compound & case & method & remark & WF [eV] \\
\hline
PbZnTe$_{2}$ & neutral V$_{Zn}$ in a sheet, 36-atom cell & DFT-PBEsol & doubtful & 5.48 \\